First-principles data

compound; symmetry; theory; orientationally averaged effective hole mass (harmonic average) [m0]
ordered Ga0.5In0.5AlO3; P-3m1, #164; r²SCAN; 1.494